Simulation summary

1. amorphous SiO2 of ordinary density, built by bond switching, reaction Si-O + H2 → Si-H + H-O of one molecule with one Si-O bond, at one 1.6 Å bond picked as typical, with the attacked Si bonded to 4 O, and the leaving O to 2 Si at an angle of 147° to the bond: r2SCAN+rVV10 (remark: the glass is a bond-switching model) zero-point correction to the energy of the molecule beside the bond before it reacts (relative to the free gas and the empty glass) 0.02 eV, zero-point correction to the transition-state energy (relative to the free gas and the empty glass) 0.16 eV, zero-point correction to the reaction energy (from the free gas and the empty glass) 0.25 eV
2. supported 4-atom Ag cluster on hydroxylated m-HfO2(-111) bearing 2.3 terminal and 2.3 bridging OH groups per square nanometre, lowest-energy structure found, unreacted with the surface: rev-vdW-DF2 (remark: the same calculation in r2SCAN+rVV10 missed its lab check) binding energy per atom against isolated adatoms (positive if bound) 1.03 eV, energy to detach one atom as an isolated adatom 1.59 eV, energy per atom relative to the bulk metal 1.12 eV, binding energy per atom against free atoms (positive if bound) 1.65 eV, energy to split into adsorbed clusters of 2 and 2 atoms 0.51 eV